r2SCAN meta-GGA gives a Si dangling bond (backed by two O and one Si) with added S near the interface of SiO2 on Si(001) (model 2) (at a depth of 0.9 Å in amorphous SiO2 from interface 1) (remark: one site in one model; the defect moves or rebonds away from this site; the site was built around H, so may be tight; a lower structure may be missing; the passivant also bonds to other atoms; includes a wider rearrangement of the stack; not checked against measurements) a passivation reaction energy (negative if exothermic) exchanging atoms with orthorhombic S8 (Fermi level at mid-gap of Si) of -0.19 eV and a passivation energy E_pass (H2S in, H2 out, negative = exothermic) at midgap Fermi level of Si of 0.09 eV.
LAK on r2SCAN geometries predicts that an In atom (bonded to 5 O; 3.49 Å from the defect) at interstitial H (charge -1; as a hydroxyl; nearest metals Zn at 2.5 Å, Zn at 2.6 Å, Zn at 2.6 Å, In at 2.7 Å and In at 2.8 Å) in indium zinc oxide (amorphous, 2 In per 1 Zn) (remark: such values missed their lab check, which had only other elements; a learned potential made the glass; it may ionize in a larger cell; metals trap two of the electrons, and in HSE06 such forms are almost never as stable as charge +1) has a C_Q (e²qQ/h) of ¹¹⁵In of -197 MHz.
LAK on r2SCAN geometries gives an O atom (neighbours Ga at 1.96 Å (which has 5 O), Ga at 1.99 Å (4 O), In at 2.31 Å (6 O), In at 2.41 Å (7 O); 2.33 Å from the defect) at an O vacancy with one H 3.1 Å away (charge 0; as H on metal; the missing O was bonded to 1 In and 2 Ga; the metals nearest to the vacant site are Ga at 1.9 Å, Ga at 2.2 Å, In at 2.2 Å, Ga at 2.6 Å and Ga at 3.5 Å) in indium gallium oxide (amorphous, 1 In per 1 Ga) (remark: not checked against measurements; a learned potential made the glass; it may ionize in a larger cell; this form is never the stable one in HSE06) a ¹⁷O a_iso of -41.4 MHz, a principal ¹⁷O hyperfine coupling constant of smallest magnitude of -31.7 MHz, a principal ¹⁷O hyperfine coupling constant of intermediate magnitude of -31.9 MHz and a principal value of A(¹⁷O) with the largest magnitude of -60.6 MHz.
ωB97X-D3(BJ) gives the transition state of the gas-phase abstraction WOF4 + GeH3 → WOF3 + GeH3F (doublet path) an abs(ν_imag) of 598 cm⁻¹, an additional inter-reactant W–Ge bond distance of 3.75 Å, a W-Ge Mayer bond order (extra bond between the reactants) of 0.25, a total Hirshfeld charge of the reactant 1 fragment of -0.15 e and an integrated spin density on the atoms of reactant 1 of 0.40.
LAK ΔSCF on r2SCAN geometries predicts that an O atom (neighbours Ga at 1.83 Å (which has 4 O), Ga at 1.99 Å (5 O), Zn at 2.09 Å (4 O); 3.23 Å from the defect) at an O vacancy (charge 0; the missing O was bonded to 2 Ga and 1 Zn; nearest metals Zn at 1.3 Å, Ga at 1.5 Å, Ga at 2.9 Å, Ga at 3.2 Å and Ga at 3.3 Å) in amorphous mixed oxide of indium, gallium and zinc in the atomic proportions 1:4:1 (remark: not checked against measurements; a learned potential made the glass) has a XPS chemical shift ΔEb of the O 1s level relative to its mean in the defect-free film of -0.44 eV.
GGA-PBEsol predicts that S diffusion along the coincident-site Rh(111)/SiO2(0001) heterointerface (O-terminated α-quartz SiO2) (13:4 coincidence cell, rotation angle 13.9°, SiO2 strained by -1.5% and -1.5%) (remark: the same calculation in r2SCAN missed its lab check; an idealized interface) has an Ea along [-101], with any defect formation energy included of 1.97 eV, an Ea along [1-21], with any defect formation energy included of 1.97 eV, a minimum activation energy over directions, referenced to bulk diffusion of -0.54 eV and an Ea,gb(min) − Ea,bulk + ΔE_seg of -2.50 eV.
HSE06 hybrid DFT predicts that an O dangling bond (backed by one Ge) with Cl in place of the O near the interface of GeO2 on Ge(001) (at a depth of 5.0 Å in amorphous GeO2 from interface 2) (remark: one site in one model; not checked against measurements) has a ΔE of passivation with Cl2 and O2 molecular references at EF = E_midgap(Ge), negative = exothermic of -1.17 eV.
harmonic transition-state theory on optB88-vdW//rev-vdW-DF2 predicts that the elementary step Al(C2H5)Cl2* → AlCl2* + C2H5* on the Al-terminated D0₂₃-ZrAl3(110) slab (remark: the same calculation in rev-vdW-DF2 missed its lab check on barriers; no saddle was found on the path) has a decadic logarithm of the forward rate coefficient in s⁻¹ at 200 °C of 9.0, a decadic logarithm of the forward rate coefficient in s⁻¹ at 300 °C of 9.7, a decadic logarithm of the forward rate coefficient in s⁻¹ at 400 °C of 10.3, a log10 of the reverse rate constant in s⁻¹ at 300 °C, per site at unit coverages of 11.6 and a log10 of the reaction probability per incident gas molecule at 300 °C of 0.0.
r2SCAN ΔSCF on r2SCAN+rVV10 geometries gives an N atom (in C6H18N3Sn; bonded to 2 C and Sn; accepting an H bond from O) of the adsorbed product of the step O-H* + Sn(NMe2)4 → O-Sn(NMe2)3* + HNMe2 on hydroxyl-covered m-HfO2(-111) with terminal OH at 2.3/nm², bridging OH at 2.3/nm² and H2O at 2.3/nm² (surface coverage 0.76 nm⁻²) (remark: its lab check passed, but had no case like this; the product may have lower forms) an EB(N 1s) (adsorbate-free surface E_vac = 0, calibrated to one experimental line) of 402.57 eV.
PBEsol on r2SCAN geometries gives Pt-for-Cu substitution in amorphous Cu50Zr50 (arithmetic mean over sites) (remark: not checked against measurements; a learned potential made the glass; some hops end in hardly any well; sites were chosen for an easy hop of the host's atom) a ΔE‡ for the hop into a neighboring Cu vacancy of 1.03 eV.
a mean-field microkinetic model on optB88-vdW//rev-vdW-DF2 (worse than guessing on published processes) gives the thermal Ir ALD process (precursor: Ir(C2H4)2(C5H5), reactant: H2O, substrate: Ir(100)) (doses: 10 Pa for 2 s then 100 Pa for 10 s, with 5 s purges) (remark: this model missed its lab check; the model has no sink for the precursor's carbon, so any that stays limits growth; no sign that the precursor is stable) an upper bound of the ALD temperature window, 50–400 °C scan of 400 °C.
LAK with a full core hole on r2SCAN geometries predicts that an O atom (neighbours Zn at 1.85 Å (which has 3 O), Zn at 2.01 Å (4 O), Zn at 2.07 Å (4 O), In at 2.09 Å (5 O); 3.67 Å from the defect) at an O vacancy (charge +2; the missing O was bonded to 1 In and 2 Zn; nearest metals Zn at 2.0 Å, In at 2.1 Å, Zn at 2.4 Å, Zn at 3.4 Å and Zn at 3.4 Å) in indium zinc oxide (amorphous, 1 In per 1 Zn) (1 eV smearing, energy calibration from the experimental ZnO peak position) (remark: such values missed their lab check; a learned potential made the glass; includes a lasting rearrangement of the glass) has an O K-edge onset energy (σ = 0.25 Mb) of 531.57 eV, an absorption-weighted mean photon energy ⟨E⟩ at the O K edge from 528 to 548 eV of 538.67 eV, a X-ray absorption peak energy Ep (O K edge, 1st of 4 peaks) of 532.7 eV, an energy of the 2nd of 4 peaks in the O K-edge XANES of 534.0 eV, a position of the 3rd of 4 oxygen K-edge X-ray absorption peaks of 536.4 eV and an O K-edge XAS peak position (4th of 4 peaks) of 545.6 eV.
r2SCAN+rVV10 gives the band of the bend of OH bonded to Si (the lower in wavenumber of 2 such; 4 modes per cell) at the reacting site before the step O-H* + SiMe3Cl → O-SiMe3* + HCl on amorphous SiO2 with a surface OH density of 4.1 nm⁻² (1.5 nm² per periodic cell) (remark: not checked against measurements; one small patch, and a learned potential made the glass) an integrated IR absorption intensity per cell, polarised along the surface normal of 110 km/mol.
r2SCAN+rVV10 gives the reaction Cd* + 2 F* + HNMe2(g) → Cd vacancy + CdF(NMe2)(g) + HF(g) at a top Cd atom (originally bonded to 7 F) on (111) CdF2 (1.50 nm² slab cell) (remark: this method missed its lab check on which materials etch) an overall reaction energy per removed atom of 5.37 eV.
HSE06 hybrid DFT gives C on O's site next to Zr on Al's site in α-Al2O3 (space group R-3c) (in its lowest form at each charge) (remark: not checked against measurements) an ε(-/0) − Ev of 4.55 eV, a pressure derivative of the (0/-1) level position above the valence-band maximum of 13 meV/GPa and a pressure dependence of the (0/-1) level depth below EC, d(EC − ET)/dP of 39 meV/GPa.
r2SCAN molecular dynamics gives one impact of a neutral 75 eV Ar atom on F-terminated Si(100)-(2×1) (one F per dimer atom) (normal incidence (polar angle 0°), impact parameter 0.1 Å to the highest atom (F), 0.11 Å to F 1.5 Å above the top and 0.60 Å to Si at the top, slab temperature 0 K) (remark: not checked against measurements; the slab is thin for this impact; one trajectory, not a mean) a kinetic energy of the scattered Ar of 0.60 eV, a final-to-initial energy ratio of scattered Ar of 0.8 %, an outgoing angle of the reflected argon atom with respect to the surface normal of 53 degrees and an angular deflection of the scattered argon from its initial direction of 127 degrees.
r2SCAN+rVV10 gives a polar orthorhombic Hf0.5Zr0.5O2(111) thin film (space group Pca2_1) with iridium (111) top and bottom electrodes shorted together (tFE = 10 cation layers, ordered cations, fcc-Ir strained to the FE lattice, abrupt monodomain model, P vs. cubic fluorite, layer 1 at the interface P points away from) (remark: not checked against measurements) a layer-resolved density of states at EF for cation layer 1 of 0.053 per eV per cation, a layer-resolved density of states at EF for cation layer 2 of 0.0031 per eV per cation, a layer-resolved density of states at EF for cation layer 3 of 0.00017 per eV per cation, a layer-resolved density of states at EF for cation layer 4 of 1e-05 per eV per cation, a layer-resolved density of states at EF for cation layer 5 of 5.8e-07 per eV per cation and a layer-resolved density of states at EF for cation layer 6 of 5.5e-07 per eV per cation.
HSE06 hybrid DFT predicts that a complex of Cl substituting for O and Si substituting for Zr in monoclinic zirconia (space group P2_1/c, monoclinic) (0 charge state, spin-1/2, at the O site with 3 Zr neighbors at an average distance of 2.09 Å, near-C1 symmetry) (remark: this charge is never the stable one) has a total spin-up minus spin-down population of the Cl atoms of 0.01 electrons, a total spin-up minus spin-down population of the O atoms of 0.29 electrons, a total spin-up minus spin-down population of the Si atoms of 0.00 electrons and a total spin-up minus spin-down population of the Zr atoms of 0.70 electrons.
rev-vdW-DF2 predicts that the reaction 21/2 [AlH(CH3)2]2(g) + 3 [CuI]3(g) → Cu9Al4(s) + 8 Al(CH3)3(g) + 9 Al(CH3)2I(g) + 21/2 H2(g) (remark: this method missed its lab check, putting depositions too far uphill) has an electronic reaction energy ΔEr of -4.68 eV, a Gibbs free energy change at 200 °C for gaseous reactants and products each at 1 bar of -14.73 eV, a Gibbs free energy change at 300 °C for gaseous reactants and products each at 1 bar of -16.66 eV and a Gibbs free energy change at 400 °C for gaseous reactants and products each at 1 bar of -18.60 eV.
transition-state theory on rev-vdW-DF2//r2SCAN+rVV10 predicts that the reaction SiH3(NiPr2) → SiH3* + NiPr2* (dissociative adsorption) on unpassivated InAs(110) surface (in-plane supercell area 1.57 nm²) (remark: r2SCAN+rVV10 missed its lab check on barriers; a lower path may exist) has a log10(k/s⁻¹) from the adsorbed state at 100 °C of -5.8, a log10(k/s⁻¹) from the adsorbed state at 200 °C of -2.0, a log10(k/s⁻¹) from the adsorbed state at 300 °C of 0.5 and a log10(k/s⁻¹) from the adsorbed state at 400 °C of 2.3.
r2SCAN+rVV10 predicts that the reaction Si-Si + HBr → Si-Br + H-Si of one molecule with one Si-Si bond in amorphous Si40O70 cell representing SiOₓ at x = 1.75 (at one 2.32 Å bond picked for a low transition state, with the attacked Si bonded to 3 O and 1 Si, and the leaving Si to 3 O and 1 Si at angles of 104°, 114° and 115° to the bond, with the molecule beside it, before it reacts) (remark: the glass is a bond-switching model) has a d(Si_attacked–Si_leaving) of 2.31 Å, a distance between the attacked Si and the Br of the molecule of 3.67 Å, a distance d(Br–H) between the molecule's Br and the H being transferred of 1.43 Å and a Si···H distance (leaving atom to transferred atom) of 4.86 Å.
optB86b-vdW on r2SCAN geometries gives migration of the W interstitial in titanium disilicide (TiSi2) (space group Cmcm, orthorhombic) (a < c < b) (remark: not checked against measurements) an energy barrier for migration parallel to [100] of 2.13 eV, a migration energy in the (010) plane of 2.17 eV, an Em (3D), upper bound of 3.30 eV and a highest saddle-point energy along the W diffusion path relative to bulk W of 6.39 eV.
rev-vdW-DF2 predicts that an ordered monolayer of the alcohol C4H10O (R-OH → RO* + H*, R = butyl, H* on a surface anion) on bare wurtzite ZnO(10-10) (4.47 molecules per nm², 3 per cell) (remark: not checked against measurements; protons moved, so the layer isn't quite the equation's product) has an average reaction energy per adsorbate (uncoated surface and gas as reference, negative = favourable) of -1.60 eV and a SAM formation energy per area vs the unfunctionalized surface and gas-phase precursor (favorable when negative) of -7.2 eV/nm².
transition-state theory with Eckart tunneling on ωB97M-V//ωB97X-D3(BJ) gives the homogeneous gas-phase protolytic reaction between SiH3N(CH3)2 and HBr producing SiH2BrN(CH3)2 and H2 (remark: this method missed its lab check on rates) a log10(k∞/cm³ molecule⁻¹ s⁻¹) at 100 °C of -28.4, a log10(k∞/cm³ molecule⁻¹ s⁻¹) at 200 °C of -25.3, a log10(k∞/cm³ molecule⁻¹ s⁻¹) at 300 °C of -23.2 and a log10(k∞/cm³ molecule⁻¹ s⁻¹) at 400 °C of -21.7.